Crystal  Case  Functional  Remark  Hf 4f7/2 BE shift due to final-state effects, referenced to Hf with 4 bonded Br neighbors in HfBr4 vapor [eV]
hydroxylated m-HfO2(-111) with terminal and bridging OH coverages of 2.3 and 2.3 nm⁻²  Hf atom (in Br2HHfO; bonded to O and 2 Br, and to 3 O of the surface) of the adsorbed product of the step O-HfBr3* + H2O → O-HfBr2(OH)* + HBr (earlier: HfBr4 binds at O-H and loses Br as HBr), coverage 0.76 per nm²  r2SCAN ΔSCF on r2SCAN+rVV10 geometries  not checked against measurements; the product may have lower forms; less sure for a transition metal in a compound  -0.77